Simulation summary

| crystal | system | method | remark | result |
|---|---|---|---|---|
| amorphous InGaZnO$_{4}$ with a low mass density of 5.24 g cm⁻³ | In atom (bonded to 4 O at 2.04 to 2.10 Å), defect-free, melt-quenched sample 8 | HSE06 on r2SCAN geometries | such values missed their lab check, which had only other elements; a learned potential made the glass | quadrupole coupling C_Q of ¹¹⁵In -219 MHz |
| α-cristobalite SiO$_{2}$(101) surface with 4.9 single silanols/nm² | etch step (*O)3Si(NH2) + H2O(g) → (*O)2Si(NH2)(OH) + *OH (H2O breaking the Si-O back bond), 1.63 nm² surface cell | HSE06-D3(BJ)//r2SCAN+rVV10 with a CCSD(T) cluster correction | r2SCAN+rVV10 missed its lab check on barriers | activation barrier (from the adsorbed state) 1.70 eV; transition-state energy (relative to the separated reactants) 1.18 eV; reverse barrier 0.58 eV |